According to r²SCAN, CaPt2Zn4 (P42/mnm) has a net magnetization of 0.00 μB per atom. At the phonons at Γ and the response to a field (r2SCAN) level, Mg6Se5S (C2/m) shows a static dielectric constant ε_s (AMSET input) of 16.8 and an effective polar optical phonon energy ħω_po of 40 meV. At the phonons at Γ and the response to a field (r2SCAN) level, MgSnP2 (I-42d) shows a static dielectric constant ε_s (AMSET input) of 10.6 and an effective polar optical phonon energy ħω_po of 44 meV. According to r²SCAN, Ti4Cd3 (I4/mmm) has a signed spin polarisation of the current (majority +, minority −) of -23 %, a lowest plasma frequency ω_p along any direction of 2.30 eV, a largest principal value of the plasma frequency tensor of 4.35 eV, a ρλ figure of merit of 16.8 10⁻¹⁶ Ω m², a best-axis ρλ product of 13.0 10⁻¹⁶ Ω m² and a (ρλ)_max (worst axis) of 40.1 10⁻¹⁶ Ω m². According to r²SCAN, SrCaCd4 (P6/mmm) has a volume per atom of 27.9 Å^3/atom. At the r²SCAN level, Hf2(CN2)N2 (P-3m1) shows a r2SCAN-BTE phonon thermal conductivity at room temperature, maximised over all directions of 3.84 W/mK. At the r²SCAN level, a (110) slab of La2InTe (Fm-3m) shows a work function of 3.46 eV. As measured, Fe3Ga4 (C2/m) has a density of 7.58 g/cm³ (Fe3Ga4 type, monoclinic, direct density measurement). At the r²SCAN level, Fe3Ga4 (C2/m) shows a crystallographic density D_x of 7.73 g/cm³, an E_compound − E_competing phases of -1 meV atom⁻¹, an E_coh of 3.73 eV per atom and a total DOS at the Fermi energy of 0.35 per eV per atom. According to r2SCAN+rVV10, ordered HfTe1.5S1.5 (Pm) has an E_form of -0.97 eV per atom. At the r²SCAN level, Fe3Al2Si4 (Cmcm) shows a phonon-limited electrical resistivity at room temperature in the lowest-resistivity direction of 6.54 μΩ·cm. At the r²SCAN level, a (20-21) slab of LuMn6Ge6 (P6/mmm) shows a surface energy γ of 1.48 J m⁻². According to HSE06, In2GeSe (I-42d) has a calculated band gap of 0.48 eV.